TASK run on CdO (cadmium oxide) (space group No. 223), neutral vacancy on the oxygen sublattice (V(O)), simulation box of 24 atoms finished: E_onset (α = 10 μm⁻¹) = 2.126 eV, optical reflectivity at a wavelength of 589 nm = 21.47 %, 589 nm refractive index = 2.658, extinction coefficient κ (λ = 589 nm) = 0.397, 193 nm refractive index = 1.440, extinction coefficient κ (λ = 193 nm) = 0.377
PBEsol run on Bi8Ni3La4 (space group No. 115), tin-for-bismuth substitution (Sn(Bi)) (site 2 of 4), 1 out of 16 finished: substitution energy E_sub = 0.29 eV